{"formula": "4H-carborundum", "sg": "P6_3mc, #186", "case": "O-for-C substitution paired with an interstitial H atom, 4H polytype, charge +1, C1 symmetry, atom: the defect's H, with 2 Si as neighbours", "xc": "r²SCAN", "remark": "the structure may be metastable in r2SCAN", "bond angle θ(Si-H-Si) [degrees]": 174}